Computed values

r2SCAN molecular dynamics predicts that one impact of a neutral 25 eV Ar atom on Si(110), with one H on each top Si atom (incident along the normal, on a line that passes 1.30 Å from H 1.2 Å above the top and 1.31 Å from Si at the top, slab at 0 K, depths below the host's highest atom, negative above it) (remark: one trajectory, not a mean) has an instantaneous depth of the bombarding particle 365.3 fs into the trajectory of -3.69 angstrom.